Formula; Space group; experimental value; Method; Result
MgFe3Cr8O16; P-4m2; -; r2SCAN+U; "calculated density 4.87 g/cc; energy above the lowest-energy combination of other phases 0 meV/atom"
BaAg2F4; I41/a, no. 88; -; r2SCAN meta-GGA; "calculated density 5.79 g/cc; energy above the lowest-energy combination of other phases 46 meV/atom; cohesion energy 4.02 eV per atom"
PtCrSbO6; P42nm, no. 102; -; r2SCAN+U; "calculated density 7.91 g/cc; energy above the lowest-energy combination of other phases 0 meV/atom"
NaTl2Pb; I4/mmm, no. 139; -; r2SCAN meta-GGA; "calculated density 9.33 g/cc; energy above the lowest-energy combination of other phases 12 meV/atom; cohesion energy 2.14 eV per atom; density of states at the Fermi energy 0.42 per eV per atom"
Mg3N2; Pn-3m, no. 224; Mg3N2 (Ia-3): density = 2.71 g/cm³ (specific gravity), cohesive energy = 439.58 kcal/mol (0 K); r2SCAN meta-GGA; "calculated density 2.67 g/cc; energy above the lowest-energy combination of other phases 434 meV/atom; cohesion energy 3.43 eV per atom"
Fe5Pd7; C2/m, no. 12; -; r2SCAN meta-GGA; "calculated density 10.13 g/cc; energy above the lowest-energy combination of other phases 35 meV/atom; cohesion energy 4.44 eV per atom; density of states at the Fermi energy 0.63 per eV per atom"
Ba4In6O13; Iba2; -; r2SCAN meta-GGA; "calculated density 6.61 g/cc; energy above the lowest-energy combination of other phases 32 meV/atom; cohesion energy 4.78 eV per atom"
YSc(BO3)2; R-3, no. 148; -; r2SCAN meta-GGA; "calculated density 3.83 g/cc; energy above the lowest-energy combination of other phases 11 meV/atom; cohesion energy 7.07 eV per atom"
Ac3Cu2Ge4; C2/m, no. 12; -; r2SCAN meta-GGA; "calculated density 8.31 g/cc; energy above the lowest-energy combination of other phases -23 meV/atom; cohesion energy 4.51 eV per atom; density of states at the Fermi energy 0.42 per eV per atom"
Rb2BaO2; P21/c; -; r2SCAN meta-GGA; "calculated density 4.37 g/cc; energy above the lowest-energy combination of other phases 21 meV/atom; cohesion energy 3.56 eV per atom"
Hf3Pd4Si4; Immm, no. 71; -; r2SCAN meta-GGA; "calculated density 10.22 g/cc; energy above the lowest-energy combination of other phases 41 meV/atom; cohesion energy 5.78 eV per atom; density of states at the Fermi energy 0.18 per eV per atom"
Gd3Pd4Si4; Immm, no. 71; -; r2SCAN meta-GGA; "calculated density 8.06 g/cc; energy above the lowest-energy combination of other phases 11 meV/atom; cohesion energy 5.25 eV per atom; density of states at the Fermi energy 0.54 per eV per atom"
KZn(SO4)F; C2/c, no. 15; -; r2SCAN meta-GGA; "calculated density 3.50 g/cc; energy above the lowest-energy combination of other phases 30 meV/atom; cohesion energy 4.14 eV per atom"
TmTaSi; P4/nmm, no. 129; -; r2SCAN meta-GGA; "calculated density 10.46 g/cc; energy above the lowest-energy combination of other phases -10 meV/atom; density of states at the Fermi energy 0.37 per eV per atom"
LaAg10Al2; Fmmm; -; r2SCAN meta-GGA; "calculated density 8.71 g/cc; energy above the lowest-energy combination of other phases 34 meV/atom; cohesion energy 3.19 eV per atom; density of states at the Fermi energy 0.41 per eV per atom"
Tl2CdGeTe4; I-42m; -; r2SCAN meta-GGA; "calculated density 6.96 g/cc; energy above the lowest-energy combination of other phases -6 meV/atom; cohesion energy 2.62 eV per atom"
VOCl; Pmmn, no. 59; density = 3.45 g/cm³ (X-ray density); r2SCAN+U+rVV10; "calculated density 3.46 g/cc; energy above the lowest-energy combination of other phases -27 meV/atom"
YSc3O6; Ia-3; -; r2SCAN meta-GGA; "calculated density 4.21 g/cc; energy above the lowest-energy combination of other phases 33 meV/atom; cohesion energy 7.15 eV per atom"
Ba4Ga3Si; Pmm2, no. 25; -; r2SCAN meta-GGA; "calculated density 4.69 g/cc; energy above the lowest-energy combination of other phases 35 meV/atom; cohesion energy 3.14 eV per atom; density of states at the Fermi energy 0.40 per eV per atom"
HfNi2B2; I4/mmm, no. 139; -; r2SCAN meta-GGA; "calculated density 10.44 g/cc; energy above the lowest-energy combination of other phases 32 meV/atom; cohesion energy 6.29 eV per atom; density of states at the Fermi energy 0.50 per eV per atom"
HoFe4B; P6/mmm; -; r2SCAN+rVV10; "calculated density 8.61 g/cc; density of states at the Fermi energy 0.37 per eV per atom"
ReO3-type CaZrF6; -; -; r2SCAN meta-GGA; "calculated density 2.63 g/cc; energy above the lowest-energy combination of other phases 37 meV/atom; cohesion energy 5.72 eV per atom"
Hf4N5; I4/m, no. 87; -; r2SCAN meta-GGA; "calculated density 11.53 g/cc; energy above the lowest-energy combination of other phases 32 meV/atom; cohesion energy 7.34 eV per atom; density of states at the Fermi energy 0.16 per eV per atom"
RbTlTe; Pnma; -; r2SCAN+U; "calculated density 5.66 g/cc; energy above the lowest-energy combination of other phases -30 meV/atom"